RhSbSe4 (space group C2/m), sheet, 4 layers / r²SCAN+D3(BJ) / ionization potential 5.61 eV
Zr4CoCu3 (space group Pmm2), neutral Zr-on-Co antisite, 32-atom cell, from the pure elements / HSE (remark: doubtful: it includes the strain energy of another functional's geometry) / formation energy 1.39 eV
orthorhombic In5NiPd6 (001) (space group Immm), t_film = 6.5 Å / DFT-LDA / density of states within about 0.2 eV of the Fermi level 0.490 states/eV per atom
La2Y2BiSb (space group Imma) / SevenNet-l3i5 (machine-learned potential) / transverse speed of sound in a polycrystal 1.446 km/s / elastic Debye temperature 153.6 K
cubic AgPd2Se4 (space group Fd-3m), neutral silver antisite on the palladium site (AgPd), 56-atom supercell / r²SCAN / density of states within about 0.4 eV of the Fermi level 0.487 states/eV per atom
Sr2MgAu (space group P4/mmm), (110) surface, 16.1 Å film / r²SCAN / mean distance to the nearest neighbour 3.287 Å / distance between the film's outermost nuclei 13.78 Å / shortest distance between two atoms 3.123 Å
orthorhombic PdRu5Zr6 (001) (space group Immm), t_film = 13.8 Å / r²SCAN+rVV10 / density of states within about 0.2 eV of the Fermi level 0.610 states/eV per atom
trigonal Cd2MgTe3 (space group P3m1) / HSE / calculated widest gap near the Fermi level 1.874 eV / calculated gap between filled and empty levels 1.874 eV
monoclinic SnAg5 (space group C2/m) / PET-OMAD-S (machine-learned potential) / bulk modulus 94 GPa
rhombohedral TiLu2MgO6 (11-20) (space group R-3), t_film = 8.1 Å / GGA-PBEsol / ionization potential 6.13 eV
orthorhombic Ti2ZrBa3O9 (space group Amm2) / r²SCAN / lattice constant a 12.04 Å / lattice constant b 5.839 Å / lattice constant c 5.882 Å
tetragonal barium zirconate (space group I4/mcm) / HSE / calculated band gap 4.74 eV [observed: BaZrO3 (cubic perovskite, Pm-3m): band gap = 5.3 eV]
trigonal MoTaCN (space group P3m1) / r²SCAN / density of states within about 0.4 eV of the Fermi level 0.301 states/eV per atom
tetragonal indium phosphate (space group I4_1/amd), lead incorporated on the indium sublattice (PbIn), 1/8 substitution / WC / net spin moment of the cell 0.949 μB / largest spin moment on one atom 0.298 μB
rhombohedral Cd5SSeTe3 (space group R3m) / Stillinger-Weber (force field) / volume 30.7 Å³/atom
tetragonal SnIrCa (100) (space group P4/nmm), t_film = 6.6 Å / GGA-PBEsol / calculated band gap 0.00 eV
tetragonal Sn5In4 (space group I4/mmm), lead incorporated on the tin sublattice (PbSn) (next to 8 In and 4 Sn), 1/15 substitution / HSE (remark: doubtful) / density of states within about 0.4 eV of the Fermi level 0.412 states/eV per atom
HfZr2 (space group P-62m), Ta substituting for Zr (next to 6 Hf and 6 Zr), 6.25% Ta / GGA-PBEsol / density of states within about 0.4 eV of the Fermi level 1.171 states/eV per atom
Cd6SnSi5P9As3 (space group P1), middle pair / SevenNet-0 (machine-learned potential) / interaction energy of the pair (negative for attraction) -0.051 eV
hexagonal Ag2LaMg (10-10) (space group P6_3/mmc), t_film = 12.5 Å / GGA-PBEsol / surface energy 1.20 J/m2
tetragonal Rh2NdP2 (space group P4/nmm) / HSE / calculated band gap 0.00 eV
rock salt lithium iodide (110), t_film = 8.4 Å / DFT-LDA (remark: doubtful: it includes the strain energy of another functional's geometry) / surface energy 0.28 J/m2
orthorhombic V4C3 (space group Cmmm), neutral carbon vacancy (Vac_{C}) (site 2 of 2), 28-atom supercell / GGA-PBEsol / density of states within about 0.4 eV of the Fermi level 0.630 states/eV per atom
MnPt2Cu6 (space group C2/m) / GGA-PBEsol (remark: not the ground state) / lowest optical phonon at the zone centre (negative if imaginary) 101.3 cm⁻¹